DFT results

| formula | symmetry | functional | average DOS within approximately ±0.4 eV of the Fermi level [states/eV per atom] |
|---|---|---|---|
| VTiTaC3 | P3m1, trigonal | DFT-LDA | 0.369 |